Within PW91, As substituting for Te in Cd5S3SeTe in R3m (1-in-4 replacement) (remark: doubtful: it includes the strain energy of another functional's geometry) is found to have a substitution energy of 0.8 eV. La substituting for Sr in CaSrC2As4 in Pmmm (1-in-4 replacement) was studied in r2SCAN meta-GGA, where its substitution energy equals -0.2 eV. Within PET-OMat-S+D3(BJ) (machine-learned potential), Hg substituting for In in GaInSe2 in P-6m2 (1-in-8 replacement) is found to have a substitution energy of 1.0 eV. Within PET-OMat-S (machine-learned potential), Si substituting for Ge in Cu2CeGe2 in I4/mmm (1-in-10 replacement) is found to have a substitution energy of -0.2 eV. S substituting for Se (next to 2 Hf and 1 Ta) in TaHfSe2Te2 in Pm (1-in-8 replacement) was studied in PBE+D3(BJ), where its substitution energy equals -0.5 eV. Ta substituting for Hf in NbHfC2 in P4/mmm (1-in-8 replacement) was studied in DFT (PBEsol), where its substitution energy equals 0.5 eV. Mn substituting for Cu in Cu in Fm-3m (1 in 27) was studied in PET-OMat-S (machine-learned potential), where its substitution energy equals 0.4 eV. Within DFT-LDA, Ge substituting for P in HfMgP2 in R-3m (1-in-14 replacement) is found to have a substitution energy of 1.8 eV.